Computed values

Calculations on triclinic C16H15 [P-1, triclinic] (at 2 GPa) with rVV10 yield a minimum optical phonon frequency ω_min at the Γ point (imaginary modes negative) of 65.31 cm^-1. With PET-OMat-S (machine-learned potential), we obtain for tetragonal ZrTa4 [I4/m, tetragonal] a minimum optical phonon frequency ω_min at the Γ point (imaginary modes negative) of 94.17 cm^-1. Calculations on triclinic Cu4NiCo2 [P1, triclinic] with EAM (force field) yield a minimum optical phonon frequency ω_min at the Γ point (imaginary modes negative) of 149.1 cm^-1. With SevenNet-l3i5 (machine-learned potential), we obtain for TaMoSi3C5 [R3m] a minimum optical phonon frequency ω_min at the Γ point (imaginary modes negative) of 56.07 cm^-1.